Simulation summary

We ran r2SCAN-D4//ωB97X-D3(BJ) on the gas-phase dissociative electron attachment e⁻ + ZnEt(NH2) → ZnEt⁻ + NH2 (remark: not checked against measurements) and found that its thermodynamic energy threshold E$_{thr}$ at 0 K is 2.70 eV. We ran rev-vdW-DF2//r2SCAN+rVV10 on the reaction O-H* + SiMe2(tBu)(NMe2) → O-SiMe2(tBu)* + HNMe2 (SiMe2(tBu)(NMe2) = (tert-butyl)(dimethylamino)dimethylsilane) on amorphous HfO2 with 6.7 OH per nm² (1.19 nm² cell) (remark: not checked against measurements; one patch of a glass that a learned potential made) and found that its reaction energy from the separated reactants to the adsorbed products is -1.16 eV, its overall energy change of reaction from isolated reactants to isolated products is -0.83 eV and its energy of desorption of the volatile product is 0.33 eV. We ran rev-vdW-DF2 on an adlayer of acac on Si-terminated NiSi2(111) (1.54 nm² cell, acac: acetylacetonate) (remark: not checked against measurements; lies above a mixture of thinner and denser layers in rev-vdW-DF2) and found that its E$_{f}$/adsorbate (mean) at 3.3 per nm², gas references CH$_{4}$, H$_{2}$O and H$_{2}$ is 4.34 eV. We ran r²SCAN on an O vacancy with added N near the interface of amorphous SiO2 on amorphous InGaZnO4 (model 2) (1.8 Å into the amorphous SiO2 from interface 2) (remark: one site in one model; shallow levels aren't counted) and found that its most stable defect charge state with the Fermi energy at the amorphous InGaZnO$_{4}$ valence-band edge is 2 e and its q at E$_{F}$ = E$_{CBM}$ of amorphous InGaZnO$_{4}$ is -1 e. When perovskite-phase SrHfO$_{3}$ with La occupying 1 of the Sr sites and N occupying 1 of the O sites in 8 formula units (lowest in energy of the configurations tested, no applied stress, space group Pm, referred to pseudocubic axes a ≤ b ≤ c) is calculated with PBEsol on r2SCAN+rVV10 geometries (remark: not checked against measurements), the site-averaged aa component of the Hf Born effective charge tensor is 5.69 e, the average Z*$_{bb}$(Hf) is 5.59 e, the average Born effective charge of Hf along the c axis is 5.83 e, the site-averaged aa component of the O Born effective charge tensor is -2.83 e, the average Z*$_{bb}$(O) is -2.78 e and the average Born effective charge of O along the c axis is -2.72 e. When substitutional Zr on the Ga site in alpha-Ga$_{2}$O$_{3}$ (space group R$\bar{3}$c) (q = +1) is calculated with PBEsol, the Zr–O interatomic distance (3 closest O neighbours) is 2.01 Å, the harmonic zirconium–oxygen stretch constant for the 3 closest oxygen atoms is 11.9 eV/Å², the d(Zr–O) for the 4th–6th nearest O atoms is 2.16 Å and the radial spring constant between zirconium and the 4th to 6th closest oxygen atoms is 4.3 eV/Å². When the etch step (*Si)SiCl3 + Cl(g) → *Si• + SiCl4(g) (Cl• breaking the last Si-Si back bond; once the site has reacted with 2 Cl2) on Si(100)-(2×1), with one Cl on each dimer atom (1.18 nm² cell) is calculated with RPBE//r2SCAN+rVV10 (remark: not checked against measurements; includes the strain of a crowded layer; its electronic state is in doubt), the E$_{des}$(product) is -0.19 eV. We ran optB88-vdW//rev-vdW-DF2 on the reaction Al(EtCp)I2* → AlI2* + (EtCp)* on Al/Co-terminated CoAl(110) (remark: the same calculation in rev-vdW-DF2 missed its lab check; a bond is so stretched that an adsorbate may be little more than its pieces; the program warned about an electronic state; the barrier may be far too high, as the path may not begin at the reactant's lowest pose) and found that its forward activation barrier from the adsorbed reactant is 1.38 eV. We ran transition-state theory on optB88-vdW//r2SCAN+rVV10 on the reaction [C4H7O]* + Hf(NMe2)4 → NMe2* + [C4H7O]Hf(NMe2)3* (Hf(NMe2)4 = tetrakis(dimethylamido)hafnium) at a full inhibitor layer of butanal (bound by butanal → C4H7O* + ½ H2; 3.8 per nm²) on bare Ru(0001) (1.57 nm² cell, gas at 10 Pa) (remark: not checked against measurements; from a constrained structure, not a true saddle; with estimated vibrations) and found that its lg(k/s⁻¹) for the reaction starting from the adsorbed state, 250 °C is -4.5. We ran PBE0-D3(BJ) on the gas-phase reaction Cu(nacnac)(C2H4) → Cu(nacnac) + C2H4 (nacnac: N,N'-dimethyl-2,4-pentanediiminato) and found that its reactant Cu-C distance to the leaving group is 1.969 Å, its total Wiberg-Mayer bond order to the leaving ligand is 0.81, its net Bader charge on the leaving group in the reactant is -0.16 e and its electronic dissociation energy with fragments kept at their geometries in the reactant is 204 kJ mol⁻¹. When the helium–chlorine neutral-atom pair in isolation (different orbitals for different spins, lowest state found) is calculated with scalar-relativistic r2SCAN, the ⟨S²⟩(R = 0.05 Å) is 0.75, the ⟨S²⟩(R = 0.07 Å) is 0.75, the ⟨S²⟩(R = 0.1 Å) is 0.75, the ⟨S²⟩(R = 0.125 Å) is 0.75, the ⟨S²⟩(R = 0.15 Å) is 0.75 and the ⟨S²⟩(R = 0.2 Å) is 0.75. We ran transition-state theory on ωB97M-V//r2SCAN+rVV10 on the reaction [C6H5N]H* + Hf(NMe2)4 → [C6H5N]Hf(NMe2)3* + HNMe2 (Hf(NMe2)4 = tetrakis(dimethylamido)hafnium) at a full inhibitor layer of aniline (bound by aniline + OH* → C6H6N* + H2O; 4.5 per nm²), less one molecule per cell, on amorphous Al2O3 with 7.2 OH per nm² (1.11 nm² cell, gas at 10 Pa) (remark: not checked against measurements; one patch of a glass that a learned potential made; the slab has a lower form; with estimated vibrations) and found that its log10 of the net rate per site in s⁻¹ at 150 °C, ignoring competing reactions is -17.4, its log10 of the net rate per site in s⁻¹ at 250 °C, ignoring competing reactions is -15.3 and its log10 of the net rate per site in s⁻¹ at 350 °C, ignoring competing reactions is -13.8.